compound & method & remark & result \\
\hline
AlGaN (Al fraction 0.25)/In$_{0.125}$Al$_{0.625}$Ga$_{0.25}$N on AlN(0001) & HSE06 + spin-orbit coupling & - & conduction band offset of In$_{0.125}$Al$_{0.625}$Ga$_{0.25}$N with respect to Al$_{0.25}$Ga$_{0.75}$N -0.027 eV; theoretical energy gap of Al$_{0.25}$Ga$_{0.75}$N 3.856 eV; theoretical energy gap of In$_{0.125}$Al$_{0.625}$Ga$_{0.25}$N 3.866 eV \\
BaHf$_{0.5}$Ge$_{0.5}$O$_3$/KNbO$_3$ on KNbO$_3$(001) & a dielectric-dependent hybrid + spin-orbit coupling & this method failed a lab check: barrier for electrons & conduction band offset of KNbO$_3$ with respect to BaHf$_{0.5}$Ge$_{0.5}$O$_3$ -3.302 eV \\
InGaP (In fraction 0.375)/AlAs on AlAs(001) & HSE06 + spin-orbit coupling & - & conduction band offset of AlAs with respect to In$_{0.375}$Ga$_{0.625}$P -0.074 eV; valence band offset of In$_{0.375}$Ga$_{0.625}$P with respect to AlAs 0.149 eV; theoretical energy gap of In$_{0.375}$Ga$_{0.625}$P 1.918 eV; theoretical energy gap of AlAs 1.992 eV \\
Ge/Si$_{0.59375}$Ge$_{0.28125}$Sn$_{0.125}$ on Ge(110) & HSE06 + spin-orbit coupling & - & conduction band offset of Si$_{0.59375}$Ge$_{0.28125}$Sn$_{0.125}$ with respect to Ge -0.183 eV; valence band offset of Ge with respect to Si$_{0.59375}$Ge$_{0.28125}$Sn$_{0.125}$ 0.293 eV; theoretical energy gap of Ge 0.716 eV; theoretical energy gap of Si$_{0.59375}$Ge$_{0.28125}$Sn$_{0.125}$ 0.826 eV \\
β-Ga$_2$O$_3$/β-(Al$_{0.75}$Ga$_{0.25}$)$_2$O$_3$ on β-Al$_{0.5}$Ga$_{1.5}$O$_3$($\bar{2}$01) & a dielectric-dependent hybrid + spin-orbit coupling & - & conduction band offset of β-(Al0.75Ga0.25)2O3 with respect to β-Ga2O3 1.236 eV; theoretical energy gap of β-Ga$_2$O$_3$ 5.163 eV; theoretical energy gap of β-(Al0.75Ga0.25)2O3 6.791 eV \\
AlGaN (Al fraction 0.1875)/In$_{0.125}$Al$_{0.625}$Ga$_{0.25}$N on GaN(0001) & HSE06 + spin-orbit coupling & - & conduction band offset of In$_{0.125}$Al$_{0.625}$Ga$_{0.25}$N with respect to Al$_{0.1875}$Ga$_{0.8125}$N 0.120 eV; theoretical energy gap of Al$_{0.1875}$Ga$_{0.8125}$N 3.572 eV; theoretical energy gap of In$_{0.125}$Al$_{0.625}$Ga$_{0.25}$N 3.817 eV \\
Si$_{0.3125}$Ge$_{0.59375}$Sn$_{0.09375}$/Ge on Ge(001) & HSE06 + spin-orbit coupling & - & conduction band offset of Ge with respect to Si$_{0.3125}$Ge$_{0.59375}$Sn$_{0.09375}$ -0.012 eV; valence band offset of Si$_{0.3125}$Ge$_{0.59375}$Sn$_{0.09375}$ with respect to Ge -0.109 eV; theoretical energy gap of Si$_{0.3125}$Ge$_{0.59375}$Sn$_{0.09375}$ 0.838 eV; theoretical energy gap of Ge 0.716 eV \\
LaAlO3/AgSbO3 on LaAlO3(001) & a dielectric-dependent hybrid + spin-orbit coupling & this method failed a lab check: barrier for electrons & conduction band offset of AgSbO$_3$ with respect to LaAlO$_3$ -3.715 eV \\
InAlAs (In fraction 0.875)/GaAsSb (Sb fraction 0.8125) on InAs(001) & HSE06 + spin-orbit coupling & - & conduction band offset of GaAs$_{0.1875}$Sb$_{0.8125}$ with respect to In$_{0.875}$Al$_{0.125}$As 0.496 eV; valence band offset of In$_{0.875}$Al$_{0.125}$As with respect to GaAs$_{0.1875}$Sb$_{0.8125}$ -0.561 eV; theoretical energy gap of In$_{0.875}$Al$_{0.125}$As 0.487 eV; theoretical energy gap of GaAs$_{0.1875}$Sb$_{0.8125}$ 0.422 eV \\
AlAsSb (Sb fraction 0.125)/Al$_{0.3125}$Ga$_{0.6875}$As$_{0.75}$Sb$_{0.25}$ on AlAs$_{0.875}$Sb$_{0.125}$(110) & HSE06 + spin-orbit coupling & - & conduction band offset of Al$_{0.3125}$Ga$_{0.6875}$As$_{0.75}$Sb$_{0.25}$ with respect to AlAs$_{0.875}$Sb$_{0.125}$ 0.117 eV; valence band offset of AlAs$_{0.875}$Sb$_{0.125}$ with respect to Al$_{0.3125}$Ga$_{0.6875}$As$_{0.75}$Sb$_{0.25}$ -0.532 eV; theoretical energy gap of AlAs$_{0.875}$Sb$_{0.125}$ 1.746 eV; theoretical energy gap of Al$_{0.3125}$Ga$_{0.6875}$As$_{0.75}$Sb$_{0.25}$ 1.331 eV \\
InGaP (In fraction 0.625)/AlAsP (P fraction 0.3125) on GaAs(001) & HSE06 + spin-orbit coupling & - & conduction band offset of AlAs$_{0.6875}$P$_{0.3125}$ with respect to In$_{0.625}$Ga$_{0.375}$P -0.031 eV; valence band offset of In$_{0.625}$Ga$_{0.375}$P with respect to AlAs$_{0.6875}$P$_{0.3125}$ 0.216 eV; theoretical energy gap of In$_{0.625}$Ga$_{0.375}$P 1.745 eV; theoretical energy gap of AlAs$_{0.6875}$P$_{0.3125}$ 1.930 eV \\
Hg$_{0.375}$Cd$_{0.625}$S$_{0.0625}$Se$_{0.9375}$/CdS on ZnTe(110) & HSE06 + spin-orbit coupling & - & conduction band offset of CdS with respect to Hg$_{0.375}$Cd$_{0.625}$S$_{0.0625}$Se$_{0.9375}$ 0.410 eV; valence band offset of Hg$_{0.375}$Cd$_{0.625}$S$_{0.0625}$Se$_{0.9375}$ with respect to CdS 0.624 eV; theoretical energy gap of Hg$_{0.375}$Cd$_{0.625}$S$_{0.0625}$Se$_{0.9375}$ 0.737 eV; theoretical energy gap of CdS 1.770 eV \\